*SiHCH₃ → *CH₃ + *SiH on the Si-terminated (111) facet of CoSi₂ / harmonic transition-state theory on rev-vdW-DF2 (remark: this method missed its lab check on barriers) / log10 of the forward rate constant in s⁻¹ at 200 °C -1.6 / log10 of the forward rate constant in s⁻¹ at 300 °C 0.8 / log10 of the forward rate constant in s⁻¹ at 400 °C 2.6 / log10(k_rev/s⁻¹) at 300 °C, per site at unit coverages 2.1
CaCuIn₂ [Cmcm], structure optimized with r2SCAN, axes chosen so that b > c > a / HSE06 + Boltzmann transport with a constant mean free path (remark: the same calculation in r2SCAN missed its lab check) / ordinary Hall effect (OHE) coefficient in a weak a-axis magnetic field at 295 K (negative for electrons) -3.07 ×10⁻¹⁰ m³/C / initial slope dρ_H/dB of the ordinary Hall resistivity for B ∥ b at 295 K (negative if electron-like) 3.45 ×10⁻¹⁰ m³/C / ordinary weak-field Hall coefficient at 295 K with the field along the c axis (negative for electron-like carriers) 2.61 ×10⁻¹⁰ m³/C / ordinary RH at 295 K (low-field limit, directional average, negative if electron-like) 0.998 ×10⁻¹⁰ m³/C
gas-phase dissociative ionization e⁻ + W(NtBu) → W⁺ + NtBu + 2 e⁻ / CCSD(T)//ωB97X-D3(BJ) (remark: not checked against measurements; a large triples correction) / 0 K thermochemical threshold energy 13.21 eV
ZnInGaO₄ [R3m], P_O, ordered cell, site: O (nearest neighbors 3 Ga, 1 Zn), charge state: +1, P off-site after relaxation, carrier scattering excluded, directional avg. / r2SCAN + T-matrix and Boltzmann transport (remark: this method missed its lab check on dopants that give free carriers; the defect's scattering is probably a little low; the real, disordered material conducts heat much less well) / defect concentration giving ΔκL/κL,0 = −10% at room temperature 2.8e+19 cm⁻³ / defect concentration giving ΔκL/κL,0 = −50% at room temperature 5.5e+20 cm⁻³